DFT results

| compound | symmetry | case | theory | remark | M_tot per cell [μB] | maximum spin magnetic moment on a single atom [μB] |
|---|---|---|---|---|---|---|
| Mg2SnZnO4 | No. 25 | Cu_Zn, 1/4 substitution | LDA | doubtful | 0.437 | 0.196 |
| K2LiScCl6 | No. 87 | Ba_K, 1/10 substitution | PBEsol | - | 1 | 0.152 |
| Zn3Al2Zr3N8 | No. 8 | V_Zr⁰ (site 2 of 2), supercell size: 32 atoms | r2SCAN+rVV10 | - | 4 | 0.896 |
| MgZn2WO6 | No. 146 | H_i⁰, supercell size: 40 atoms | r2SCAN+D3(BJ)-ATM | - | 1 | 0.423 |